crystal	case	method	remark	segregation energy from its most stable site in bulk Ru (negative if bound) (most stable site) [eV]
Ag at the symmetric tilt GB in hcp Ru with boundary plane (101̄1) and tilt axis [12̄10]	GB solute coverage = 1.52 atoms nm⁻²	RPBE	the same calculation in r2SCAN missed its lab check	-0.31